compound & symmetry & case & method & remark & electron affinity [eV] \\
\hline
In2CS & P3m1 & (11-20) surface, 5.7 Å film & DFT (PBEsol) & - & 4.57 \\
silicon nitride & - & thin (0001)-oriented layer, thickness: approx. 7 Å & HSE06@PBE & - & 3.41 \\
PtSSe & P2_1/m, No. 11 & 2D sheet, layer count 3 & DFT-LDA & - & 4.98 \\
SiGeN2O & P2_1, No. 4 & (100) slab, t_film = 4.8 Å & HSE06@PBE & - & 3.46 \\
PbSnO2 & R3m, No. 160 & (11-20) slab, t_film = 5.7 Å & DFT (PBE) & - & 3.24 \\
ScSbSTe2 & Cm, No. 8 & 2D sheet, 1 ML & DFT (PBE) & doubtful & 4.57 \\
MgZnO2 & P3m1, No. 156 & (11-20) slab, t_film = 4.9 Å & DFT (PBE) & - & 3.41 \\
CdHgZn3S5 & R3m, No. 160 & (11-20) slab, t_film = 3.9 Å & DFT (PBEsol) & - & 3.72 \\
cadmium indium selenide & I-42m, No. 121 & (101) slab, t_film = 10.4 Å & DFT (PBEsol) & - & 4.70 \\
BaPbSn2S4 & C2/m, No. 12 & (010) slab, t_film = 10.5 Å & DFT (PBEsol) & - & 3.08 \\
zinc-blende BP & F-43m & (110) surface, 20.8 Å film & DFT (PBEsol) & - & 5.21 \\
LN-type zinc metastannate & - & (11-20) slab, t_film = 8.0 Å & DFT-LDA & - & 6.21 \\